At the DFT-r2SCAN level, intermetallic Li3Ag (Fm-3m, cubic) (+0.8% biaxial strain in the (001) plane) (remark: without LO-TO splitting) shows a highest Γ-point phonon frequency of 361 1/cm.
According to MACE-MPA-0 (machine-learned potential), GaAlAsBi (I212121) (-2% biaxial strain in the (001) plane) has a strain energy of 4.718 meV/atom and a half-trace of the in-plane stress tensor (compression negative) of -1.361 GPa.
At the DFT-PBEsol level, ordered AlP0.25As0.75 (Pmm2, orthorhombic) shows a calculated Eg^dir of 1.291 eV.
At the PBE+D3(BJ) level, GaSBr (Pmmn, orthorhombic) (-1.2% uniaxial strain along [010]) shows a lowest optical-branch frequency at the BZ center (negative for an imaginary mode) of 58.89 1/cm, an average ε∞ of 6.369 and a long-wavelength index of refraction (isotropic average) of 2.524.